Computed values

TASK predicts that near-interface oxygen vacancy in a-SiO2/a-InGaZnO4, structural model 2 (distance to interface 1 = 0.4 Å, in a-SiO2, nearest neighbors 2 × In, 1 × Si) (remark: one site in one model; includes a wider rearrangement of the stack; the same calculation in HSE06 missed its lab check) has a transition level above valence band of amorphous InGaZnO4 (+2/0) of 0.81 eV.

r²SCAN gives N-on-O substitutional defect near the amorphous Al2O3/amorphous InGaZnO4 heterointerface (6.5 Å from interface 1 on the amorphous InGaZnO4 side) (remark: one site in one model; a metastable level in HSE06; the glass itself may hold the carrier; the same calculation in HSE06 missed its lab check) a transition level above valence band of amorphous InGaZnO4 (0/-1) of 0.67 eV.